Hg$_4$Se$_3$S in P$\bar{1}$ by HSE06+D3(BJ) (remark: doubtful: the cells may differ in a second way, such as a distortion that only some of them made, so their differences needn't come from the stated change) -> reflectance at 589 nm 25.65 %
Zr$_2$IClBr$_4$ in Cm by rev-vdW-DF2 (remark: doubtful: it relaxed to a cell whose proportions differ from the given one's by over 8%) -> volume 31.4 Å³/atom